| Compound | Space group | Theory | Result |
|---|---|---|---|
| Sr₃CoTi₂O₉ | P-3m1 | r2SCAN+U | mean Bader basin volume V_Bader of Sr 15.0 Å3; mean Bader basin volume V_Bader of Co 6.6 Å3; mean Bader basin volume V_Bader of Ti 6.6 Å3; mean Bader basin volume V_Bader of O 11.9 Å3 |
| Ba₂Pd₆GaP | R-3m | r²SCAN | mean Bader basin volume V_Bader of Ba 26.1 Å3; mean Bader basin volume V_Bader of Pd 21.3 Å3; mean Bader basin volume V_Bader of Ga 15.3 Å3; mean Bader basin volume V_Bader of P 15.7 Å3 |
| Mg₄B₆O₁₂Se | I-43m | r²SCAN | mean Bader basin volume V_Bader of Mg 5.2 Å3; mean Bader basin volume V_Bader of B 1.2 Å3; mean Bader basin volume V_Bader of O 13.5 Å3; mean Bader basin volume V_Bader of Se 40.8 Å3 |
| LaMg₄Sn₂ | P4₂/mnm | r²SCAN | mean Bader basin volume V_Bader of La 26.9 Å3; mean Bader basin volume V_Bader of Mg 10.1 Å3; mean Bader basin volume V_Bader of Sn 52.1 Å3 |
| Zr₅Ga₂Si | I4/mcm | r²SCAN | mean Bader basin volume V_Bader of Zr 17.7 Å3; mean Bader basin volume V_Bader of Ga 22.4 Å3; mean Bader basin volume V_Bader of Si 26.9 Å3 |
| Mg₈In | I4/mmm | r²SCAN | mean Bader basin volume V_Bader of Mg 18.4 Å3; mean Bader basin volume V_Bader of In 55.2 Å3 |
| BaAg₂Al₄ | Cmmm | r²SCAN | mean Bader basin volume V_Bader of Ba 26.3 Å3; mean Bader basin volume V_Bader of Ag 27.7 Å3; mean Bader basin volume V_Bader of Al 17.1 Å3 |
| Y2Pd3GaSn4 | P-4m2 | r²SCAN | mean Bader basin volume V_Bader of Y 17.5 Å3; mean Bader basin volume V_Bader of Pd 23.1 Å3; mean Bader basin volume V_Bader of Ga 18.2 Å3; mean Bader basin volume V_Bader of Sn 23.3 Å3 |
| Cu₁₃SnVAs₂S₁₆ | Cc | r²SCAN | mean Bader basin volume V_Bader of Cu 13.4 Å3; mean Bader basin volume V_Bader of Sn 17.8 Å3; mean Bader basin volume V_Bader of V 9.3 Å3; mean Bader basin volume V_Bader of As 15.9 Å3; mean Bader basin volume V_Bader of S 22.6 Å3 |
| PdSbO4 | I41md | r²SCAN | mean Bader basin volume V_Bader of Pd 12.2 Å3; mean Bader basin volume V_Bader of Sb 9.2 Å3; mean Bader basin volume V_Bader of O 12.0 Å3 |
| PdSb₃Se₆ | P2₁/m | r2SCAN+rVV10 | mean Bader basin volume V_Bader of Pd 16.4 Å3; mean Bader basin volume V_Bader of Sb 24.6 Å3; mean Bader basin volume V_Bader of Se 29.5 Å3 |
| Mn₂Pd₆Cu | Fmmm | r²SCAN | mean Bader basin volume V_Bader of Mn 10.6 Å3; mean Bader basin volume V_Bader of Pd 16.2 Å3; mean Bader basin volume V_Bader of Cu 11.5 Å3 |
| ZrCoRhZn | F-43m | r²SCAN | mean Bader basin volume V_Bader of Zr 12.6 Å3; mean Bader basin volume V_Bader of Co 14.3 Å3; mean Bader basin volume V_Bader of Rh 19.2 Å3; mean Bader basin volume V_Bader of Zn 12.7 Å3 |
| TiPd₂Zn | Fm-3m | r²SCAN | mean Bader basin volume V_Bader of Ti 9.7 Å3; mean Bader basin volume V_Bader of Pd 18.5 Å3; mean Bader basin volume V_Bader of Zn 12.2 Å3 |
| La₂Ni₃PdGa₄ | P-4m2 | r²SCAN | mean Bader basin volume V_Bader of La 21.3 Å3; mean Bader basin volume V_Bader of Ni 16.6 Å3; mean Bader basin volume V_Bader of Pd 20.1 Å3; mean Bader basin volume V_Bader of Ga 16.6 Å3 |
| BaCaSe₂ | P4/nmm | r2SCAN+rVV10 | mean Bader basin volume V_Bader of Ba 26.8 Å3; mean Bader basin volume V_Bader of Ca 15.2 Å3; mean Bader basin volume V_Bader of Se 41.7 Å3 |
| LaIr2Al10 | Cmcm | r²SCAN | mean Bader basin volume V_Bader of La 20.9 Å3; mean Bader basin volume V_Bader of Ir 38.5 Å3; mean Bader basin volume V_Bader of Al 11.6 Å3 |
| AsSeCl | P2₁/c | r2SCAN+rVV10 | mean Bader basin volume V_Bader of As 19.2 Å3; mean Bader basin volume V_Bader of Se 28.8 Å3; mean Bader basin volume V_Bader of Cl 29.9 Å3 |
| Rb3InO3 | C2/m | r²SCAN | mean Bader basin volume V_Bader of Rb 26.6 Å3; mean Bader basin volume V_Bader of In 16.3 Å3; mean Bader basin volume V_Bader of O 19.6 Å3 |
| Sr₂MnScSe₅ | Cmc2₁ | r2SCAN+rVV10 | mean Bader basin volume V_Bader of Sr 19.0 Å3; mean Bader basin volume V_Bader of Mn 13.2 Å3; mean Bader basin volume V_Bader of Sc 11.0 Å3; mean Bader basin volume V_Bader of Se 33.3 Å3 |
| KSnAsS₅ | Pbam | r2SCAN+rVV10 | mean Bader basin volume V_Bader of K 22.8 Å3; mean Bader basin volume V_Bader of Sn 15.2 Å3; mean Bader basin volume V_Bader of As 20.3 Å3; mean Bader basin volume V_Bader of S 29.8 Å3 |
| Pd9Ge2Bi | P4/mmm | r²SCAN | mean Bader basin volume V_Bader of Pd 15.7 Å3; mean Bader basin volume V_Bader of Ge 13.8 Å3; mean Bader basin volume V_Bader of Bi 18.4 Å3 |
| U3O6S2 | Amm2 | r2SCAN+U | mean Bader basin volume V_Bader of U 15.5 Å3; mean Bader basin volume V_Bader of O 15.1 Å3; mean Bader basin volume V_Bader of S 27.8 Å3 |
| TiRhPtSn | I-4m2 | r²SCAN | mean Bader basin volume V_Bader of Ti 9.8 Å3; mean Bader basin volume V_Bader of Rh 17.7 Å3; mean Bader basin volume V_Bader of Pt 20.3 Å3; mean Bader basin volume V_Bader of Sn 16.3 Å3 |
| Sr4Ru2O9 | P321 | r²SCAN | mean Bader basin volume V_Bader of Sr 16.6 Å3; mean Bader basin volume V_Bader of Ru 9.9 Å3; mean Bader basin volume V_Bader of O 14.6 Å3 |
| Ca₂GaSi | P2₁/m | r²SCAN | mean Bader basin volume V_Bader of Ca 15.6 Å3; mean Bader basin volume V_Bader of Ga 33.2 Å3; mean Bader basin volume V_Bader of Si 35.8 Å3 |
| PdSnI4 | C2/c | r2SCAN+rVV10 | mean Bader basin volume V_Bader of Pd 21.9 Å3; mean Bader basin volume V_Bader of Sn 25.4 Å3; mean Bader basin volume V_Bader of I 42.0 Å3 |
| LaAg₈Te₆ | R-3 | r2SCAN+rVV10 | mean Bader basin volume V_Bader of Ag 20.0 Å3; mean Bader basin volume V_Bader of La 22.7 Å3; mean Bader basin volume V_Bader of Te 35.1 Å3 |
| C₁₈H₁₄ClP | P-1 | r2SCAN+rVV10 | mean Bader basin volume V_Bader of C 11.6 Å3; mean Bader basin volume V_Bader of H 6.7 Å3; mean Bader basin volume V_Bader of P 17.8 Å3; mean Bader basin volume V_Bader of Cl 28.2 Å3 |
| Li₂CdSn | F-43m | r²SCAN | mean Bader basin volume V_Bader of Li 4.1 Å3; mean Bader basin volume V_Bader of Cd 28.8 Å3; mean Bader basin volume V_Bader of Sn 40.5 Å3 |
| CoPd3O6 | Cmmm | r2SCAN+U | mean Bader basin volume V_Bader of Co 9.7 Å3; mean Bader basin volume V_Bader of Pd 12.7 Å3; mean Bader basin volume V_Bader of O 10.3 Å3 |
| CrW2Se4S2 | Pc | r2SCAN+rVV10 | mean Bader basin volume V_Bader of Cr 9.4 Å3; mean Bader basin volume V_Bader of W 14.0 Å3; mean Bader basin volume V_Bader of Se 23.2 Å3; mean Bader basin volume V_Bader of S 22.5 Å3 |